crystal  symmetry  case  theory  remark  result
orthorhombic ScHf4Ti  Amm2  under biaxial strain of +2.4% in the (100) plane  WC  -  DOS within ~0.2 eV of E_F 0.782 states/eV per atom
rhombohedral YZrP2  R-3m  -  hybrid DFT (HSE06)  -  volume 20.1 Å^3/atom
monoclinic Ca3MgPAsI2  Pm  -  DFT (r2SCAN)  -  mean electronic dielectric constant ε_∞ 5.555; long-wavelength refractive index n_∞ averaged over polarisation directions 2.357
tetragonal Nb5In  P4/mmm  under biaxial strain of +3.6% in the (001) plane  AM05  -  DOS within ~0.2 eV of E_F 0.756 states/eV per atom; strain energy 36.61 meV per atom; average of the two in-plane principal stresses (tension taken as positive) 8.986 GPa
rhombohedral GaAlAsSb  R3m  -  N12-SX  -  calculated band gap 0.22 eV
rhombohedral MgGa2HfO6  R3  -  DFT (PBEsol)  -  elastic tensor component C33 260.1 GPa; elastic tensor component C44 70.22 GPa; VRH Poisson's ratio 0.313; isotropic aggregate V_P 6.383 km/s; shear sound speed (polycrystalline) 3.328 km/s; Debye temperature Θ_D from the average sound velocity 506.0 K
cubic Au3TaSe4  P-43m  -  DFT (LDA)  -  volume 26.4 Å^3/atom
τ-MnAl  -  under biaxial strain of -2.4% in the (110) plane  hybrid DFT (HSE06)  doubtful  lowest ω_opt(Γ) (< 0 if imaginary) 253.8 cm-1
orthorhombic CsCdCuSe2  Cmme  -  PET-OMat-S (machine-learned potential)  -  polycrystalline shear modulus in the Voigt-Reuss-Hill approximation 6.14 GPa; polycrystalline Young's modulus (Hill) 16.31 GPa; VRH Poisson's ratio 0.329; isotropic aggregate V_P 2.204 km/s; shear sound speed (polycrystalline) 1.113 km/s; Debye temperature Θ_D from the average sound velocity 117.9 K
orthorhombic BaZrTe3  Cmmm  -  DFT (r2SCAN)  -  theoretical density 5.578 g cm⁻³; average nearest-neighbour interatomic distance 2.996 Å; cell parameter a 7.829 Å; cell parameter along the b axis 16.50 Å; c 5.635 Å; average nearest-neighbor distance at the 2-coordinate Te site 2.873 Å
MnTiF6  Fm-3m  +2% uniaxial strain along [111]  DFT (PBEsol)  -  max. atomic spin moment m_s 4.309 μ_B; strain energy 0.804 meV per atom; uniaxial tensile stress (negative in compression) 0.854 GPa
tetragonal CrZnAl2  I-4m2  -  PET-OMat-S (machine-learned potential)  -  formation energy per atom -0.09 eV/atom
MgHgS2  Cm  -  DFT (PBEsol)  -  calculated band gap 1.06 eV
Sr2CuInO3S  P4/nmm  -  MACE-MPA-0 (machine-learned potential)  -  formation energy per atom -1.90 eV/atom
triclinic BeAl2TeSe3  P1  -  r2SCAN+rVV10  -  electron band mass 0.35 m_e
monoclinic NaLi3Be2Te3S  Cm  -  r2SCAN+rVV10  doubtful: the cell and its end members may not have kept one structure  NaLi3Be2S4–NaLi3Be2Te4 mixing energy (Cm endmembers as reference) 12.91 meV per atom
trigonal AlB5N6  P3m1  -  DFT (r2SCAN)  -  lowest ω_opt(Γ) (< 0 if imaginary) 163.6 cm-1; mean κ_lat (T = 300 K) 210.2 W m⁻¹ K⁻¹; lattice contribution to the thermal conductivity normal to the c axis at room temperature 270.3 W m⁻¹ K⁻¹; average lattice thermal conductivity of the isotopically pure crystal at room temperature 263.2 W m⁻¹ K⁻¹
WGa  Cmcm  -  DFT (PBEsol)  -  calculated band gap 0.00 eV
trigonal Sn2PtS3Te3  P3m1  -  optB86b-vdW  -  DOS within ~0.2 eV of E_F 0.395 states/eV per atom
orthorhombic IrSn  Pnma  lattice parameters set to IrGe values  HISS  -  calculated band gap 0.00 eV
tetragonal AuAg2Zn  P4/mmm  lattice parameters set to AuCu2Zn values  optB88-vdW  without LO-TO splitting  highest optical phonon frequency at Γ 272 cm-1
cubic AuSnBi  F-43m  -  rev-vdW-DF2  doubtful  DOS within ~0.2 eV of E_F 0.407 states/eV per atom
monoclinic Ni2AuCu  C2/m  -  mBEEF  -  spin polarization P close to the Fermi level -59.93 %; max. atomic spin moment m_s 0.667 μ_B
ZrTiHfS6  Cm  -  HSE06+D3(BJ)  -  formation energy per atom -1.76 eV/atom